When the reaction [C6H6N]* + ZnEt2 → Et* + [C6H6N]ZnEt (ZnEt2 = diethylzinc) at a full inhibitor layer of aniline (bound by aniline + OH* → C6H6N* + H2O; 4.2 per nm²), less one molecule per cell, on amorphous HfO2 with 6.7×10¹⁴ OH/cm² (1.19 nm² supercell) is calculated with rev-vdW-DF2//r2SCAN+rVV10 (remark: not checked against measurements; one patch of a glass that a learned potential made), the reaction energy (from the separated reactants to the adsorbed products) is 0.49 eV and the reaction energy (from the separated reactants to the separated products) is 1.23 eV. When (ethylcyclopentadienyl)(pyrrolyl)ruthenium adsorbed on a full inhibitor layer of butanethiol (bound by BuSH → C4H9S* + ½ H2; 5.6 per nm²) on clean TiN (100) facet (1.78 nm² supercell) is calculated with rev-vdW-DF2//r2SCAN+rVV10 (remark: not checked against measurements; its electronic state is in doubt; the reference layer relaxed to a lower form), the molecular adsorption energy (negative if bound) is -0.39 eV. We ran transition-state theory on rev-vdW-DF2//r2SCAN+rVV10 on the reaction GeCl4 → GeCl3* + Cl* (opening one of the surface's Si-Ge bonds) on Si0.5Ge0.5(100)-(2×1), with one Cl on each dimer atom (1.22 nm² cell, gas at 10 Pa) (remark: this method missed its lab check on sticking probabilities; a lower path may exist; one random arrangement of the alloy) and found that its Arrhenius activation energy of the reaction from the adsorbed state (250 °C) is 2.55 eV, its log10 of the rate constant of the reaction from the adsorbed state in s⁻¹ (250 °C) is -12.1, its log10 of the reverse rate constant in s⁻¹ (250 °C) is -1.9 and its log10 of the forward rate per site in s⁻¹, ignoring the reverse reaction (250 °C) is -22.2. We ran optB88-vdW//r2SCAN+rVV10 on bis(hexafluoroacetylacetonato)copper adsorbed on a full inhibitor layer of aniline (bound by aniline → C6H6N* + ½ H2; 5.4 per nm²), less one molecule per cell, on Cu(111) (clean surface) (1.48 nm² supercell) (remark: not checked against measurements; crowded by its periodic images) and found that its molecular adsorption energy (negative if bound) is -1.37 eV. When tricarbonyl(trimethylenemethane)ruthenium adsorbed on a full inhibitor layer of benzoic acid (bound by PhCOOH + OH* → C7H5O2* + H2O; 3.4 per nm²) on amorphous SiO2 with 4.1 OH per nm² (1.45 nm² cell, gas at 10 Pa) is calculated with transition-state theory on optB88-vdW//r2SCAN+rVV10 (remark: not checked against measurements; one patch of a glass that a learned potential made; the slab has a lower form; with estimated vibrations), the log10 of the equilibrium fractional coverage by the intact molecule, ignoring reactions (250 °C) is -6.9. When the reaction N-H* + MoO2Cl2 → N-MoO2Cl* + HCl on theta-TaN(0001), NH-terminated, with NH filling all sites of the next N layer (cell footprint 0.89 nm², gas pressure set to 10 Pa) is calculated with transition-state theory on rev-vdW-DF2//r2SCAN+rVV10 (remark: this method missed its lab check on sticking probabilities; a structure isn't fully relaxed; crowded by its periodic images; its electronic state is in doubt; the adsorbed molecule is an ion; with estimated vibrations), the log10 of the net rate per site in s⁻¹, ignoring competing reactions (150 °C) is -4.4, the log10 of the net rate per site in s⁻¹, ignoring competing reactions (250 °C) is -3.6, the log10 of the net rate per site in s⁻¹, ignoring competing reactions (350 °C) is -3.1 and the log10 of the net rate per site in s⁻¹, ignoring competing reactions (450 °C) is -2.7. When the reaction C6H13F3NSi* → C3H4F3* + C3H9NSi* at a full inhibitor layer of (dimethylamino)dimethyl(3,3,3-trifluoropropyl)silane (bound by SiMe2(C2H4CF3)(NMe2) → SiC6H13NF3* + CH3*; 1.3 per nm²) on W(110) (clean surface) (1.48 nm² supercell) is calculated with optB88-vdW//r2SCAN+rVV10 (remark: r2SCAN+rVV10 missed its lab check on layers' densities and losses), the activation barrier is 0.70 eV. When the reaction Ru-[C4H10Si]* + HfCl4 → Ru-HfCl3* + [C4H10Si]Cl at a full inhibitor layer of butylsilane (bound by SiH3(nBu) → SiC4H10* + H2; 6.3 per nm²) on Ru(0001) (clean surface) (1.57 nm² supercell) is calculated with optB88-vdW//r2SCAN+rVV10 (remark: not checked against measurements; from a constrained structure, not a true saddle; the reference layer relaxed to a lower form), the transition-state energy (relative to the separated reactants) is 4.76 eV and the activation barrier (from the adsorbed state) is 5.23 eV.